First-principles data

According to ωB97M(2) with measured sublimation enthalpies and rev-vdW-DF2's formation energy of the solid, the reaction 13 Al(CH3CH(CH2)CH3)3(g) + 3 TiBr4(g) → Ti3Al(s) + 12 Al(CH3CH(CH2)CH3)2Br(g) + 15/2 CH3CH(CH3)CH3(g) + 15/2 CH3C(CH2)CH3(g) (remark: the same calculation in ωB97M-V missed its lab check) has an enthalpy of reaction at 298 K of -2.35 eV. At the B2GP-PLYP-D3(BJ)//ωB97X-D3(BJ) level, the gas-phase dissociation ZrCpH2 → ZrCpH + H (remark: not checked against measurements) shows a bond cleavage energy at 0 K of 2.90 eV. According to harmonic transition-state theory on rev-vdW-DF2, SiClI_ads → SiCl_ads + I_ads on silicon-terminated tetragonal MoSi2(112) (remark: this method missed its lab check on barriers) has a log₁₀ of the forward rate constant kf (s⁻¹) at 200 °C of 11.7, a log₁₀ of the forward rate constant kf (s⁻¹) at 300 °C of 11.8 and a log₁₀ of the forward rate constant kf (s⁻¹) at 400 °C of 11.9. At the DD-RSH-CAM level, a Fe interstitial defect in HfZrO4 (HZO) in P-1 (chemically ordered alloy) (remark: a lower state may be missing; this method missed its lab check on levels) shows a zero-phonon transition energy for electron capture by the q = +3 defect of 4.61 eV, a relaxation energy for electron capture in charge state +3 of 1.54 eV, a ⟨ħω⟩ (e⁻ capture, initial q = +3) of 83 meV, a S (Huang–Rhys, lower bound) for e⁻ capture at q = +3 of 18.6, a classical barrier for electron capture by multiphonon emission at a center of charge +3 of 1.54 eV and a peak emission energy Eem for electron capture at charge +3 (if radiative) of 3.07 eV.